Formula; Symmetry; Functional; B0 [GPa]
PbHgSe; P4/nmm; PET-OMat-S (machine-learned potential); 17
ZrPbAl₂O₆; R3; SevenNet-l3i5+D3(BJ) (machine-learned potential); 152